First-principles data

A surface Al atom (bonded to 3 O, and to Cl of the adsorbate; 1.7 Å below the adsorbate-free surface's top heavy atom) beside reacted SiMe3Cl (split into C3H9Si (on O) and Cl (on Al)) on hydroxylated α-Al2O3(0001) surface with 5.1 terminal and 5.1 bridging OH groups per nm² (at a coverage of 0.73/nm²) was studied in PBEsol ΔSCF on r2SCAN+rVV10 geometries (remark: its lab check passed, but had no case like this; other products may be lower), where its Al 2p3/2 binding energy shift relative to the substrate peak equals 0.36 eV.